1. clean Si(001)-2×1, band of the Sb-H stretch of SbH2 bonded to Si (the higher in wavenumber of 2 such; one mode per cell) at the reacting site after the step SbH3(g) → SbH2* + H* (at the two atoms of one dimer (bare Si and bare Si)), 2.4 nm² cell: DFT-PBEsol (remark: not checked against measurements; the product may have lower forms; rough, from few k-points) in-plane IR intensity per cell (x + y) 130 km/mol
2. amorphous HfO2 with 6.7×10¹⁴ OH/cm², inhibitor layer of (tert-butyl)(dimethylamino)dimethylsilane (bound by SiMe2(tBu)(NMe2) + H* → SiC6H15* + C2H7N), cell footprint 1.19 nm²: ωB97M-V//r²SCAN+rVV10 (remark: r2SCAN+rVV10 missed its lab check on layers' densities and losses; one patch of a glass that a learned potential made; this layer may not form) number of molecules per unit area at saturation (until sites run out or further molecules gain over 0.5 eV less than the first) 1.7 molecules per nm²
3. β-Si3N4(0001) with NH2 and NH coverages of 6.0 and 6.0 nm⁻², band of the N-H stretch of hydrogen-bonded NH2 bonded to two Si (the lower in wavenumber of 2 such; one mode per cell) at the reacting site after the step N-H* + MoCl5 → N-MoCl4* + HCl, cell covering 1.5 square nanometres: DFT-PBEsol (remark: not checked against measurements; the product may have lower forms) IR intensity per cell from the dynamic dipole normal to the surface 17 km/mol
4. gaseous CH3OO, name: methylperoxyl radical: PBE0-D3(BJ)//ωB97X-D3(BJ) (remark: the ion is at best metastable) adiabatic IE 10.10 eV
5. Ruddlesden-Popper Sr2TiO4 with 2 Ti replaced by Zr per 4 formula units, lowest arrangement found, stress-free, space group P21/c, the ideal Ruddlesden-Popper cell's axes a ≤ b: PBEsol on r²SCAN+rVV10 geometries (remark: not checked against measurements) average Born effective charge of Sr along the a axis 2.36 e, mean Sr BEC along b 2.36 e, average Born effective charge of Sr along the c axis 2.71 e, average Born effective charge of Zr along the a axis 6.37 e, mean Zr BEC along b 6.37 e, average Born effective charge of Zr along the c axis 4.95 e
6. a-Al2O3 with OH coverage of 7.2 nm⁻², C atom (bonded to 3 H and N) of intact adsorbed MeNH2, at a coverage of 0.90/nm²: HSE06 ΔSCF on r²SCAN+rVV10 geometries (remark: one small patch, and a learned potential made the glass; the surface is metastable, as it has a lower form) carbon 1s ionisation energy referred to the adsorbate-free surface's vacuum level after calibration against a single measured line 291.84 eV
7. zinc-blende Si0.5Ge0.5 (space group F-43m), substitutional Cd impurity at the Si site (Cd_Si), ordered alloy, ground-state structure in each charge state: DFT-r2SCAN (remark: not checked against measurements) diagonal component of the isotropic elastic dipole tensor, P11 = P22 = P33 (charge state -2, EF at VBM, positive for lattice expansion) 6.1 eV
8. diamond(100)-(2×1), with one H on each dimer atom, band of the C-H stretch of CH bonded to three C (mixed with the motion of the slab's own bonds; 16 modes per cell), cell covering 1.0 square nanometres: r²SCAN+rVV10 (remark: not checked against measurements) IR intensity per cell from the dynamic dipole normal to the surface 160 km/mol
9. (N2)_i in a-GaZnO (Ga:Zn = 2:1), cavity-adjacent site, molecular η¹-N2 when q = 0, terminal N not metal-coordinated, bound N at r(Zn–N) = 2.20 Å, EC − EF = 0, relative to N2(g): HSE06 (relaxed in HSE06) (remark: a learned potential made the glass; not checked against measurements; without dispersion; one site in one model) energy required to form the defect in charge state 0 1.35 eV
10. amorphous SiO2 with 4.1 OH per nm², O atom (in C8H20HfO4; bonded to C and Hf; one of 3 alike) of reacted Hf(OEt)4 (split into C6H15HfO3 (on O) and C2H5O (on Si)), coverage 0.34 per nm²: HSE06 ΔSCF on r²SCAN+rVV10 geometries (remark: not checked against measurements; one small patch, and a learned potential made the glass; the surface is metastable, as it has a lower form; other products may be lower) core-level O 1s binding-energy shift (relative to O bonded to C and Hf in gaseous Hf(OEt)4) -0.29 eV
11. the reaction Ir(acac)3(g) + AlI3(g) + 21/2 H2(g) → IrAl(s) + 15/2 C2H4(g) + 3/2 I2(g) + 6 H2O(g), acac: acetylacetonate: rev-vdW-DF2 (remark: this method missed its lab check, putting depositions too far uphill) ΔE_rxn (electronic) 1.27 eV, Gibbs reaction energy at 200 °C, all gases at 1 bar each -0.79 eV, Gibbs reaction energy at 300 °C, all gases at 1 bar each -1.46 eV, Gibbs reaction energy at 400 °C, all gases at 1 bar each -2.09 eV
12. low-density amorphous InGaZnO4 (4.75 g/cm³), Ga atom (neighbours O at 1.85, 1.85, 1.87 and 1.88 Å; nearest metal In at 3.06 Å; 3.54 Å from the defect) at an O vacancy holding one H (charge 0; as H on metal; the missing O was bonded to 2 In and 1 Ga; nearest metals Ga at 1.7 Å, In at 2.7 Å, Zn at 3.3 Å, Ga at 3.3 Å and In at 3.4 Å): DFT-r2SCAN (remark: not checked against measurements; a learned potential made the glass; this method's Ga and In couplings were 30 to 70% too small in two measured radicals; the isotropic part lacks core polarization) a_iso for ⁶⁹Ga 83.4 MHz, gallium-69 principal hyperfine value of least magnitude 81.4 MHz, ⁶⁹Ga hyperfine principal value (intermediate in magnitude) 83.6 MHz, principal ⁶⁹Ga hyperfine coupling constant of largest magnitude 85.1 MHz
13. net deposition reaction WF6 (g) + 7⁄6 Si3H8 (g) -> WSi2 (s) + 3⁄2 SiF4 (g) + 14⁄3 H2 (g): ωB97M-V with measured sublimation enthalpies and rev-vdW-DF2's formation energy of the solid (remark: this method missed its lab check) enthalpy change of the reaction at 298 K -7.91 eV
14. dissociation of adsorbed CpH into adsorbed Cp and H on N/Ti-terminated TiN(100): harmonic transition-state theory on rev-vdW-DF2 (remark: this method missed its lab check on barriers) 200 °C forward rate constant, log10(k/s⁻¹) 7.6, 300 °C forward rate constant, log10(k/s⁻¹) 8.4, 400 °C forward rate constant, log10(k/s⁻¹) 9.1, common logarithm of the rate constant of the back reaction in s⁻¹ per site, at 300 °C and unit coverages 5.0, log10 of the reactive sticking probability at 300 °C -2.3
15. amorphous Ga2O3, Ga atom (with a share of the trapped electrons; neighbours O at 1.91, 1.93 and 2.10 Å; nearest metal Ga at 2.48 Å; 3.69 Å from the defect) at interstitial H (charge -1; as a hydroxyl; nearest metals Ga at 2.4 Å, Ga at 2.7 Å, Ga at 3.6 Å, Ga at 3.7 Å and Ga at 3.7 Å): HSE06 ΔSCF on r²SCAN geometries (remark: not checked against measurements; a learned potential made the glass; metals trap two of the electrons, and in HSE06 such forms are almost never as stable as charge +1; without the cell's charged background, about 0.2 eV higher per unit of positive charge) gallium 2p core-level binding energy minus its mean value in the film without defects -0.70 eV
16. gas-phase reaction Zr(CH3)2Cp2 → Zr(CH3)Cp2 + CH3: optB88-vdW//PBE0-D3(BJ) (remark: not checked against measurements) ΔrH(298 K) 260.4 kJ mol⁻¹
17. neutral Na atom interacting with a neutral Ir atom in vacuum, lowest-lying state found, measured from the free-atom dissociation limit: scalar-relativistic r²SCAN (remark: not checked against measurements; lacks spin-orbit coupling, which matters here) interaction potential at an internuclear distance of 1.5 Å 9.890 eV, interaction potential at an internuclear distance of 1.6 Å 6.239 eV, interaction potential at an internuclear distance of 1.8 Å 1.800 eV, interaction potential at an internuclear distance of 2 Å -0.342 eV, interaction potential at an internuclear distance of 2.2 Å -1.434 eV
18. freestanding (-101)-oriented monoclinic Hf0.5Zr0.5O2 (P21/c) thin film with a thickness of 8 cation layers, alternating planes of hafnium and zirconium, uptake of 2 H2O per 35 Å² cell on each face: r²SCAN on r²SCAN+rVV10 geometries (remark: the same calculation in r2SCAN+rVV10 missed its lab check) surface energy σ (mean of both faces, relative to the crystal and free H2O at 0 K) 0.12 J m-2, adsorption energy per H2O relative to the bare film (negative if favorable) -1.544 eV
19. the aqueous equilibrium [Pd(NH3)2(H2O)2]²⁺ + NH3 ⇌ [Pd(NH3)3(H2O)]²⁺ + H2O: PBE0-D3(BJ)/SMD//B3LYP-D4 with no outer waters (remark: the same calculation in ωB97M-V/SMD missed its lab check; the method's mean absolute error on like measurements is 8.8 log units) base-10 logarithm of the binding constant K at 25 °C 12.5
20. reaction AlHCl(g) + e⁻ → AlCl(g) + H⁻(g): PBE0-D3(BJ)//ωB97X-D3(BJ) (remark: not checked against measurements) thermodynamic threshold energy at 0 K 0.96 eV
21. amorphous In-Zn oxide (In:Zn = 2:1), O atom (bonded to 2 In and 1 Zn; 3.19 Å from the defect) at an O vacancy holding one H (charge +1; as H on metal; the missing O was bonded to 3 In; nearest metals In at 2.0 Å, In at 2.1 Å, In at 2.8 Å, In at 3.3 Å and In at 3.7 Å): DFT-r2SCAN (remark: not checked against measurements; a learned potential made the glass; without the cell's charged background, about 0.2 eV higher per unit of positive charge; with the core hole its sign may differ) O 1s binding energy shift without final-state effects, relative to the O average in the defect-free film 0.20 eV, defect-induced initial-state shift in the O 1s binding energy of the same atom 0.04 eV
22. HMe-amd adsorbed on Al-terminated θ-CuAl2(001), HMe-amd: N,N'-dimethylacetamidine: rev-vdW-DF2 nearest surface Al distance from adsorbate N 1.97 Å, nearest surface Al distance from adsorbate C 2.06 Å, length of the longest C-N bond within the adsorbed species 1.55 Å, r(C–C) within the adsorbate 1.53 Å
23. amorphous In-Zn oxide (In:Zn = 1:3), H atom (neighbours Zn at 1.61 Å (which has 3 O), Zn at 1.66 Å (3 O); nearest O at 2.66 and 2.69 Å) at an O vacancy holding one H (charge +1; as H on metal; the missing O was bonded to 1 In and 3 Zn; nearest metals Zn at 1.7 Å, In at 2.1 Å, Zn at 2.2 Å, Zn at 2.5 Å and Zn at 3.1 Å): HSE06 on r²SCAN geometries (remark: such values missed their lab check, which had only other elements; a learned potential made the glass) ²H NMR quadrupolar coupling parameter C_Q 0.093 MHz, asymmetry parameter of the nuclear quadrupole interaction 0.10
24. orthorhombic GeAsSe (space group Pnna), substitutional Cl impurity at the Se site (Cl_Se), each chemical potential set to the energy per atom of the pure element: r²SCAN+rVV10 with HSE06 band edges (remark: not checked against measurements) formation energy with the Fermi level at midgap 0.06 eV, most stable charge state with the Fermi level at midgap 1 e
25. reaction CO* → C* + O* on Si-terminated TaSi2(10-12): harmonic transition-state theory on RPBE//rev-vdW-DF2 200 °C forward rate constant, log10(k/s⁻¹) -2.9, 300 °C forward rate constant, log10(k/s⁻¹) -0.4, 400 °C forward rate constant, log10(k/s⁻¹) 1.4, log10 of the reactive sticking probability at 300 °C -7.5
26. amorphous GaZnO_x (Ga/Zn = 1/2), O atom (bonded to 2 Ga and 2 Zn; 3.09 Å from the defect) at an O vacancy holding one H (charge +1; as H on metal; the missing O was bonded to 2 Ga and 1 Zn; nearest metals Ga at 1.8 Å, Zn at 1.9 Å, Zn at 2.5 Å, Ga at 3.2 Å and Zn at 3.6 Å): DFT-r2SCAN (remark: not checked against measurements; a learned potential made the glass; includes a lasting rearrangement of the glass; without the cell's charged background, about 0.2 eV higher per unit of positive charge; with the core hole its sign may differ) O 1s binding energy shift without final-state effects, relative to the O average in the defect-free film 0.16 eV, defect-induced initial-state shift in the O 1s binding energy of the same atom -0.10 eV
27. Cr adatom on free-standing 1L 1H-WS2 with a V_W + 3V_S defect complex of adjacent sites, cut from the upper face, adsorbed from above: r²SCAN+rVV10 (remark: this method missed its lab check) out-of-plane position relative to the sheet center plane -0.09 Å
28. an isolated pair of neutral Mn and Ag atoms, lowest electronic state found, head-on collision, by centre-of-mass energy: scalar-relativistic LDA (remark: not checked against measurements) classical turning point at 1 eV 1.862 Å, classical turning point at 3 eV 1.752 Å, classical turning point at 10 eV 1.557 Å, classical turning point at 30 eV 1.322 Å, classical turning point at 100 eV 1.047 Å, classical turning point at 300 eV 0.816 Å
29. surface reaction cyclo[CCCCHCHCH](a) → CCHCHCHCC(a) on the Ru(10-15) facet: optB88-vdW//rev-vdW-DF2 (remark: not checked against measurements) energy of reaction with all species adsorbed separately -0.97 eV
30. gaseous AsI2⁻, anion of: arsenic diiodide: ωB97M-V//ωB97X-D3(BJ) (remark: a ground state's spin is unsure) ground-state multiplicity 1
31. SH⁻ + Mg(SH) fragmentation channel in DEA to gaseous Mg(SH)2: r²SCAN-D4//ωB97X-D3(BJ) (remark: not checked against measurements) thermodynamic threshold energy at 0 K 1.24 eV
32. In-site Mg with added H close to the a-HfO2/a-In3GaZn2O8 interface, at a depth of 3.2 Å in amorphous In3GaZn2O8 from interface 1: DFT-HSE06 (remark: one site in one model) spin-only total magnetic moment of the supercell, charge state +2 0.00 Bohr magnetons